Simulation summary

Compound  System  Theory  Remark  Reaction energy from total electronic energies [eV]  ΔrG at 200 °C, pi = 1 bar for every gas [eV]  ΔrG at 300 °C, pi = 1 bar for every gas [eV]  ΔrG at 400 °C, pi = 1 bar for every gas [eV]
the reaction Ru(EtCp)2(g) + 19 H2(g) → Ru(s) + 14 CH4(g)  -  r2SCAN+rVV10//rev-vdW-DF2  this method missed its lab check, putting depositions too far uphill  -15.85  -10.57  -10.04  -9.45
reaction 1/2 [RhCl(PF3)2]2(g) + 1/2 HCHO(g) → Rh(s) + 2 PF3(g) + 1/2 CO(g) + HCl(g)  -  optB88-vdW//rev-vdW-DF2  this method missed its lab check, putting depositions too far uphill  1.31  -0.75  -1.13  -1.50
the reaction 12/7 Ni2Si(s) + Ni(EtCp)2(g) → 1/7 Ni31Si12(s) + 19/2 C(s) + 9/2 CH4(g)  -  optB88-vdW//rev-vdW-DF2  this method missed its lab check, putting depositions too far uphill  -6.09  -8.16  -8.53  -8.89
reaction Ir(CH2CHCH2)3(g) + 9 (CH3)2NNH2(g) → Ir(s) + 9 CH3NCH2(g) + 9 HCN(g) + 33/2 H2(g)  -  rev-vdW-DF2  this method missed its lab check, putting depositions too far uphill  15.57  -5.88  -9.39  -12.95
the reaction Mo((CH3)3CN)2(N(CH3)2)2(g) + 2 SiCl4(g) + 5 H2(g) → MoSi2(s) + 2 CH3C(CH2)CH3(g) + 2 CH3NCH2(g) + 8 HCl(g) + 2 NH3(g)  -  optB88-vdW//rev-vdW-DF2  this method missed its lab check, putting depositions too far uphill  7.65  2.82  1.84  0.86
reaction Ta(N(CH3)2)5(g) + 2 SiCl4(g) + 3/2 H2(g) → TaSi2(s) + 5 HCN(g) + 5 CH4(g) + 8 HCl(g)  -  RPBE//rev-vdW-DF2  this method missed its lab check, putting depositions too far uphill  8.72  -2.21  -4.22  -6.22
reaction 2 [Al(N(CH3)2)3]2(g) + TiCl4(g) → TiAl2(s) + 2 Al(N(CH3)2)Cl2(g) + 10 CH3NCH2(g) + 5 H2(g)  -  optB88-vdW//rev-vdW-DF2  this method missed its lab check, putting depositions too far uphill  18.10  5.60  3.39  1.17
reaction Ru(CO)5(g) + 2 [Al(CH3)2Cl]2(g) → RuAl2(s) + 2 Al(CH3)Cl2(g) + 5 CO(g) + 6 CH3(g)  -  r2SCAN+rVV10//rev-vdW-DF2  this method missed its lab check, putting depositions too far uphill  14.31  6.57  5.15  3.75
reaction Mo(PhEt)2(g) + 32/3 O3(g) → Mo(s) + 16 CO2(g) + 10 H2(g)  PhEt: ethylbenzene  optB88-vdW//rev-vdW-DF2  this method missed its lab check, putting depositions too far uphill  -77.18  -87.22  -89.04  -90.87
reaction 6 Al(CH3CH(CH2)CH3)3(g) + 1/2 [ScCl3]2(g) → Al3Sc(s) + 3 Al(CH3CH(CH2)CH3)2Cl(g) + 12 CH3C(CH2)CH3(g) + 6 H2(g)  -  optB88-vdW//rev-vdW-DF2  this method missed its lab check, putting depositions too far uphill  8.68  -3.24  -5.36  -7.49
the reaction 2 Al(CH3CH(CH2)CH3)3(g) + 1/2 [RhCl(PF3)2]2(g) → RhAl(s) + Al(CH3CH(CH2)CH3)2Cl(g) + 4 CH3C(CH2)CH3(g) + 2 PF3(g) + 2 H2(g)  -  RPBE//rev-vdW-DF2  this method missed its lab check, putting depositions too far uphill  -0.57  -6.00  -6.98  -7.96
reaction TaCp(CO)4(g) + 3/2 [AlI3]2(g) + 5 H2(g) → Al3Ta(s) + CpH(g) + 4 CO(g) + 9 HI(g)  -  rev-vdW-DF2  this method missed its lab check, putting depositions too far uphill  12.42  7.36  6.40  5.47
net ALD reaction W(CO)6(g) + 2 SiH3N(CH3)2(g) → WSi2(s) + 2 H2(g) + 6 CO(g) + 2 HN(CH3)2(g)  -  r2SCAN+rVV10//rev-vdW-DF2  this method missed its lab check, putting depositions too far uphill  4.25  -0.42  -1.33  -2.24
reaction TiI4(gas) + 4 SiH4(gas) ⟶ TiSi2(solid) + 2 SiI2(gas) + 8 H2(gas)  -  optB88-vdW//rev-vdW-DF2  this method missed its lab check, putting depositions too far uphill  2.80  -0.28  -0.85  -1.45
reaction 8/3 RuAl(s) + RuO4(g) → 4/3 Al2O3(s) + 11/3 Ru(s)  -  optB88-vdW//rev-vdW-DF2  this method missed its lab check, putting depositions too far uphill  -15.32  -14.00  -13.75  -13.49
reaction TiCl4(g) + 14/3 Al(CH3)2Cl(g) + 7/2 H2(g) → TiAl(s) + 7/3 Al(CH3)Cl2(g) + 4/3 AlCl3(g) + 7 CH4(g)  -  RPBE//rev-vdW-DF2  this method missed its lab check, putting depositions too far uphill  -4.47  -4.06  -4.09  -4.09
reaction Cu(hfac)(vtms)(g) + 3 AlH3(N(CH3)3)(g) → CuAl2(s) + AlH2(hfac)(g) + vtms(g) + 3 N(CH3)3(g) + 7/2 H2(g)  hfac: hexafluoroacetylacetonate, vtms: vinyltrimethylsilane, SiC5H12  RPBE//rev-vdW-DF2  this method missed its lab check, putting depositions too far uphill  -2.03  -5.04  -5.62  -6.20
reaction NbI5(g) + 2 SiCl4(g) + 13/2 H2(g) → NbSi2(s) + 8 HCl(g) + 5 HI(g)  -  rev-vdW-DF2  this method missed its lab check, putting depositions too far uphill  7.57  4.74  4.18  3.63
reaction CoH(PF3)4(g) + SiCl4(g) + 3/2 H2(g) → CoSi(s) + 4 PF3(g) + 4 HCl(g)  -  RPBE//rev-vdW-DF2  this method missed its lab check, putting depositions too far uphill  3.08  -0.61  -1.32  -2.02
reaction Ni(PF3)4(gas) + 2 SiH2Cl2(gas) ⟶ NiSi2(solid) + 4 PF3(gas) + 4 HCl(gas)  -  r2SCAN+rVV10//rev-vdW-DF2  this method missed its lab check, putting depositions too far uphill  4.54  0.87  0.17  -0.51
the reaction 3 RhCl(PF3)2(g) + 11/2 SiH4(g) → Rh3Si4(s) + 6 PF3(g) + 3/2 SiCl2(g) + 11 H2(g)  -  rev-vdW-DF2  this method missed its lab check, putting depositions too far uphill  -6.29  -12.78  -13.98  -15.19
reaction 3/4 WSi2(s) + WOF4(g) → 1/2 SiO2(s) + 7/4 W(s) + SiF4(g)  -  rev-vdW-DF2  this method missed its lab check, putting depositions too far uphill  -4.08  -3.86  -3.82  -3.79
reaction 1/4 [CuCl]4(g) + 1/2 H2(g) → Cu(s) + HCl(g)  -  rev-vdW-DF2  this method missed its lab check, putting depositions too far uphill  -0.13  -0.24  -0.27  -0.29
reaction Co(acac)3(g) + 2 SiH3Cl(g) → CoSi2(s) + 2 CH3CCH(g) + 3 CH2CO(g) + 3 CO(g) + 11/2 H2(g) + 2 HCl(g)  acac: acetylacetonate  RPBE//rev-vdW-DF2  this method missed its lab check, putting depositions too far uphill  10.91  0.46  -1.39  -3.25
reaction Co(acac)2(g) + Al(CH3)3(g) → CoAl(s) + 9/5 CH2CCHCCH(g) + 4 CO(g) + 79/10 H2(g)  acac: acetylacetonate  RPBE//rev-vdW-DF2  this method missed its lab check, putting depositions too far uphill  11.96  2.36  0.76  -0.86
the reaction 5/2 TiAl(s) + AlI3(g) → 7/4 TiAl2(s) + 3/4 TiI4(g)  -  optB88-vdW//rev-vdW-DF2  this method missed its lab check, putting depositions too far uphill  -0.83  -0.56  -0.50  -0.45
reaction RuSi(s) + SiH2Cl2(g) → 1/2 Ru2Si3(s) + 1/2 SiCl4(g) + H2(g)  -  optB88-vdW//rev-vdW-DF2  not checked against measurements  -0.39  -0.56  -0.59  -0.62
reaction CH3CH(CH3)OH(g) → 1/2 C(s) + 1/2 CO2(g) + 2 CH4(g)  -  optB88-vdW//rev-vdW-DF2  not checked against measurements  -0.70  -1.75  -1.94  -2.12
reaction Ru(CO)5(gas) + 6 Al(CH3)3(gas) ⟶ RuAl6(solid) + 5 CO(gas) + 18 CH3(gas)  -  optB88-vdW//rev-vdW-DF2  this method missed its lab check, putting depositions too far uphill  33.47  21.63  19.53  17.45
reaction 2 Ru(dmbd)(CO)3(g) + 9 SiH2Cl2(g) → Ru2Si3(s) + 6 SiHCl3(g) + 4 CH3CCH(g) + 6 CO(g) + 8 H2(g)  dmbd: 2,3-dimethylbutadiene  r2SCAN+rVV10//rev-vdW-DF2  this method missed its lab check, putting depositions too far uphill  10.44  0.89  -0.82  -2.54